1. Cl3Ge2I (No. 12): r2SCAN+rVV10 mean Bader basin volume V_Bader of Ge 19.6 Å3, mean Bader basin volume V_Bader of I 44.2 Å3, mean Bader basin volume V_Bader of Cl 30.4 Å3
2. AlHf3 (No. 194): DFT-r2SCAN mean Bader basin volume V_Bader of Hf 20.1 Å3, mean Bader basin volume V_Bader of Al 20.7 Å3
3. Au9In2Sr3 (No. 71): DFT-r2SCAN mean Bader basin volume V_Bader of Sr 18.6 Å3, mean Bader basin volume V_Bader of Au 25.1 Å3, mean Bader basin volume V_Bader of In 19.7 Å3
4. Ga6InMg (No. 25): DFT-r2SCAN mean Bader basin volume V_Bader of Mg 8.2 Å3, mean Bader basin volume V_Bader of In 23.8 Å3, mean Bader basin volume V_Bader of Ga 21.0 Å3
5. Co8CrZr3 (No. 160): DFT-r2SCAN mean Bader basin volume V_Bader of Zr 13.5 Å3, mean Bader basin volume V_Bader of Cr 12.9 Å3, mean Bader basin volume V_Bader of Co 13.6 Å3
6. AlAu3 (No. 71): DFT-r2SCAN mean Bader basin volume V_Bader of Au 20.2 Å3, mean Bader basin volume V_Bader of Al 6.8 Å3
7. Cl2CoO2Sr2 (No. 139): r2SCAN+U mean Bader basin volume V_Bader of Sr 16.8 Å3, mean Bader basin volume V_Bader of Co 9.7 Å3, mean Bader basin volume V_Bader of O 13.0 Å3, mean Bader basin volume V_Bader of Cl 28.0 Å3
8. Ac2Cs2PaS6 (No. 12): r2SCAN+rVV10 mean Bader basin volume V_Bader of Cs 39.4 Å3, mean Bader basin volume V_Bader of Ac 25.4 Å3, mean Bader basin volume V_Bader of Pa 20.6 Å3, mean Bader basin volume V_Bader of S 36.3 Å3
9. Au7Mg2Pd2 (No. 71): DFT-r2SCAN mean Bader basin volume V_Bader of Mg 5.5 Å3, mean Bader basin volume V_Bader of Pd 17.6 Å3, mean Bader basin volume V_Bader of Au 21.2 Å3
10. niobium disulphide (NbS2) (No. 166): r2SCAN+rVV10 mean Bader basin volume V_Bader of Nb 12.1 Å3, mean Bader basin volume V_Bader of S 23.9 Å3
11. Mo2PdTi3 (No. 123): DFT-r2SCAN mean Bader basin volume V_Bader of Ti 10.4 Å3, mean Bader basin volume V_Bader of Mo 20.8 Å3, mean Bader basin volume V_Bader of Pd 21.2 Å3
12. B10PtY2 (No. 55): DFT-r2SCAN mean Bader basin volume V_Bader of Y 14.2 Å3, mean Bader basin volume V_Bader of Pt 19.2 Å3, mean Bader basin volume V_Bader of B 8.7 Å3
13. boron monosulfide (BS) (No. 164): r2SCAN+rVV10 mean Bader basin volume V_Bader of B 5.1 Å3, mean Bader basin volume V_Bader of S 22.7 Å3
14. Ni7P4Pr2 (No. 31): DFT-r2SCAN mean Bader basin volume V_Bader of Pr 18.8 Å3, mean Bader basin volume V_Bader of Ni 11.8 Å3, mean Bader basin volume V_Bader of P 15.9 Å3
15. CuScSeSrTe2 (No. 63): r2SCAN+rVV10 mean Bader basin volume V_Bader of Sr 19.5 Å3, mean Bader basin volume V_Bader of Cu 14.7 Å3, mean Bader basin volume V_Bader of Sc 11.5 Å3, mean Bader basin volume V_Bader of Te 39.0 Å3, mean Bader basin volume V_Bader of Se 29.6 Å3
16. MgZn3Ga (P21/m): DFT-r2SCAN mean Bader basin volume V_Bader of Mg 7.1 Å3, mean Bader basin volume V_Bader of Zn 18.4 Å3, mean Bader basin volume V_Bader of Ga 21.6 Å3